Simulation summary

1T-TaSe<sub>2</sub>
functional: LDA (VWN)
density of states within about 0.2 eV of the Fermi level: 0.488 states/eV per atom
mean Fermi velocity: 5.719 10⁵ m/s

HfWO<sub>4</sub> (P4/mmm), Cu<sub>i</sub><sup>0</sup>, 24-atom cell
functional: DFT-LDA
density of states within about 0.4 eV of the Fermi level: 0.533 states/eV per atom

YN, (001) slab, about 15 Å thick, with La for the outermost Y
functional: PBE0@PBE
remark: doubtful
ionization energy: 2.97 eV

CuTi<sub>2</sub>S<sub>4</sub> (I4<sub>1</sub>/amd)
functional: DFT (r2SCAN)
remark: doubtful
density of states within about 0.4 eV of the Fermi level: 0.458 states/eV per atom

RbH2ZnOI3 (Cc)
functional: MACE-MPA-0 (machine-learned potential)
elastic Debye temperature: 93.82 K

TiSn3S4Se4 (P3m1), Al substituting for Sn (next to 6 Se), 1 in 9
functional: PET-OMAD-S+D3(BJ) (machine-learned potential)
substitution energy: -0.64 eV

SnGeSb<sub>4</sub>Te<sub>8</sub> (C2/m)
functional: DFT (PBE)
calculated smallest direct gap: 0.160 eV

CdCl<sub>2</sub> (R-3m), nanosheet, 3 layers
functional: PBE+D3(BJ)
ionization energy: 7.96 eV

K<sub>2</sub>Zn<sub>6</sub>O<sub>7</sub>(110) (P4<sub>2</sub>/mnm), 7.7 Å film
functional: DFT (PBEsol)
work function: 3.53 eV

InGaAlAs3 (P3m1), (11-20) surface, 8.2 Å film
functional: PBE+D4
electron affinity: 3.93 eV

HfSnSSe<sub>3</sub> (P3m1), Va<sub>Se</sub><sup>0</sup> (site 3 of 3), 24-atom cell
functional: SCAN
remark: doubtful: the moment doesn't fit the electron count, so bands are partly filled on this k-mesh
net spin moment of the cell: 1.444 μB
largest spin moment on one atom: 0.219 μB

TaNb2Al9 (Immm), (001) surface, 11.5 Å film
functional: MACE-MPA-0 (machine-learned potential)
surface energy: 1.99 J/m²

MgAlB<sub>4</sub>(100) (Immm), 4.6 Å film
functional: DFT (r2SCAN)
mean distance to the nearest neighbour: 1.908 Å
distance between the film's outermost nuclei: 3.604 Å
shortest distance between two atoms: 1.631 Å

Al2S3 (R-3c)
functional: DFT (r2SCAN)
calculated band gap: 2.92 eV
measured: Al2S3 (wurtzite): band gap = 4.1 eV (298 K)

delta-HfN
functional: PET-MAD-S 1.6 (machine-learned potential)
bulk modulus: 232 GPa
measured: bulk modulus = 260 GPa

CoNiSi<sub>4</sub>(11-20) (R-3m), 3.8 Å film
functional: DFT (PBE)
surface energy: 1.45 J/m²

SnGe3SSe3 (Pm)
functional: r²SCANh
calculated widest gap near the Fermi level: 1.380 eV
calculated gap between filled and empty levels: 1.380 eV

CdI2-type PtSe<sub>2</sub>, Va<sub>Pt</sub><sup>0</sup>, 27-atom cell
functional: DFT-LDA
density of states within about 0.4 eV of the Fermi level: 0.306 states/eV per atom

Ti<sub>2</sub>NbCo<sub>4</sub>Al<sub>5</sub> (Pm)
functional: DFT (r2SCAN)
volume: 13.5 Å³ per atom

ScVC<sub>2</sub>(10-10) (R-3m), 3.5 Å film
functional: DFT (PBE)
mean distance to the nearest neighbour: 1.918 Å
distance between the film's outermost nuclei: 2.593 Å
shortest distance between two atoms: 1.539 Å

WTiO<sub>4</sub>(100) (Cmmm), 13.4 Å film
functional: DFT (PBE)
mean distance to the nearest neighbour: 1.928 Å
distance between the film's outermost nuclei: 12.97 Å
shortest distance between two atoms: 1.811 Å

4H-Ag (P63/mmc), (0001) surface, 7.3 Å film
functional: DFT (PBE)
mean distance to the nearest neighbour: 2.919 Å
distance between the film's outermost nuclei: 4.784 Å
shortest distance between two atoms: 2.919 Å

SrCa<sub>3</sub>Pb<sub>12</sub> (Im-3m)
functional: PET-OMAD-S (machine-learned potential)
volume: 29.1 Å³ per atom

NiFe(11-20) (P-6m2), 4.9 Å film
functional: DFT (PBE)
remark: doubtful
spin polarisation near the Fermi level: -68.73 %

GeSiO<sub>4</sub>(001) (P2<sub>1</sub>), 21.4 Å film
functional: optB88-vdW
remark: doubtful: it includes the strain energy of another functional's geometry
surface energy: 1.58 J/m²

Bi2Sb2SeSTe4, 2D sheet
functional: DFT (r2SCAN)
electron affinity: 4.40 eV

Hf<sub>5</sub>Ga<sub>3</sub> (P6<sub>3</sub>/mcm), Va<sub>Ga</sub><sup>0</sup>, 32-atom cell
functional: DFT (PBE)
mean outward shift of the defect site's first shell of neighbours: -0.018 Å
largest shift of a host atom: 0.130 Å

BiSbSe<sub>3</sub> (R3m), nanosheet, 1 layer
functional: DFT-LDA
remark: doubtful
ionization energy: 5.78 eV

IrNi3Ge2Si2 (Pm)
functional: DFT (PBEsol)
formation energy: -0.49 eV per atom

BaSrZrSnO<sub>6</sub> (P4<sub>2</sub>/mmc)
functional: DFT (PBEsol)
formation energy: -2.88 eV per atom

CdI2-type PdTe<sub>2</sub>(10-10), 17.6 Å film
functional: DFT (PBE)
work function: 4.76 eV

Fe2PtPd (Pmmm)
functional: SevenNet-l3i5 (machine-learned potential)
formation energy: -0.18 eV per atom